We ran rVV10 on a sheet of VPtSe4 (C2/m) (2 layers) and found that its electron affinity is 5.11 eV. We ran DFT-LDA on the (100) face of ordered In0.4Ga0.6As0.8Sb0.2 (I-4m2) (8.4 Å film) and found that its electron affinity is 4.09 eV. When the (001) surface of LuPO4 (I41/a) (5.5 Å film) is calculated with WC, the electron affinity is 2.33 eV. When the (100) face of Ba2CaB2S6 (C2/m) (14.9 Å film) is calculated with DFT-LDA, the electron affinity is 2.61 eV. When the (001) face of PtBiSe (P2_13) (6.4 Å film) is calculated with DFT (PBEsol), the electron affinity is 4.36 eV. When the (11-20) surface of InAl3P2Sb2 (R3m) (4.2 Å film) is calculated with N12-SX, the electron affinity is 3.32 eV. When the (100) surface of YSc2N3 (P21/m) (16.9 Å film) is calculated with r2SCAN meta-GGA, the electron affinity is 2.59 eV. We ran r2SCAN meta-GGA on a (010) film of TlCdSb (about 10 Å thick, with Na for the outermost Tl) and found that its electron affinity is 3.31 eV. When a sheet of Mo2SeTe3 (Cm) (2 layers) is calculated with HSE06 hybrid DFT (remark: doubtful), the electron affinity is 4.18 eV. We ran DFT (PBEsol) on the (110) surface of RbNa4I5 (C2/m) (8.8 Å film) and found that its electron affinity is 2.41 eV. When the (110) face of SrHOI (Pnma) (9.2 Å film) is calculated with DFT (PBEsol), the electron affinity is 2.28 eV. We ran r2SCAN+SOC on the (100) face of ThTlTe2Br (P2_1/m) (9.1 Å film) and found that its electron affinity is 4.33 eV. We ran r2SCAN meta-GGA on the (100) face of CsCuF3 (P4/mbm) (12.9 Å film) and found that its electron affinity is 5.57 eV. We ran r2SCAN meta-GGA on the (001) face of VTaO4 (P2_1/c) (5.0 Å film) and found that its electron affinity is 4.40 eV. We ran HSE06 hybrid DFT on the (101) face of BeAg2I4 (I-42m) (11.2 Å film) and found that its electron affinity is 2.88 eV. When the (010) surface of Cd2Zn3S5 (Cm) (3.9 Å film) is calculated with WC, the electron affinity is 3.48 eV.